Computed values

DFT-r2SCAN gives orthorhombic NdNi2In in Pmma a mean net atomic charge of Nd from Bader analysis of 1.37 e, a mean net atomic charge of Ni from Bader analysis of -0.48 e and a mean net atomic charge of In from Bader analysis of -0.40 e.
DFT-r2SCAN predicts that Ba$_{3}$Rh$_{7}$Si$_{2}$ in #166 has a mean net atomic charge of Ba from Bader analysis of 1.15 e, a mean net atomic charge of Rh from Bader analysis of -0.77 e and a mean net atomic charge of Si from Bader analysis of 0.96 e.
r²SCAN+rVV10 predicts that In$_{2}$AlAs$_{3}$ in #119 has a mean net atomic charge of In from Bader analysis of 0.84 e, a mean net atomic charge of Al from Bader analysis of 2.05 e and a mean net atomic charge of As from Bader analysis of -1.24 e.
DFT-r2SCAN predicts that CaAl$_{2}$Si$_{3}$O$_{10}$ in #9 has a mean net atomic charge of Ca from Bader analysis of 1.69 e, a mean net atomic charge of Al from Bader analysis of 2.58 e, a mean net atomic charge of Si from Bader analysis of 3.34 e and a mean net atomic charge of O from Bader analysis of -1.69 e.
DFT-r2SCAN gives MnNi$_{4}$Zn$_{3}$ in #166 a mean net atomic charge of Mn from Bader analysis of 0.64 e, a mean net atomic charge of Ni from Bader analysis of -0.31 e and a mean net atomic charge of Zn from Bader analysis of 0.21 e.
DFT-r2SCAN gives MnPd3Pt in Cmcm a mean net atomic charge of Mn from Bader analysis of 0.97 e, a mean net atomic charge of Pd from Bader analysis of -0.22 e and a mean net atomic charge of Pt from Bader analysis of -0.33 e.
DFT-r2SCAN predicts that CaMg3Ge2 in C2/m has a mean net atomic charge of Ca from Bader analysis of 1.41 e, a mean net atomic charge of Mg from Bader analysis of 1.39 e and a mean net atomic charge of Ge from Bader analysis of -2.72 e.
r²SCAN+rVV10 predicts that H2SO5 in Pbca has a mean net atomic charge of H from Bader analysis of 0.67 e, a mean net atomic charge of S from Bader analysis of 3.96 e and a mean net atomic charge of O from Bader analysis of -1.06 e.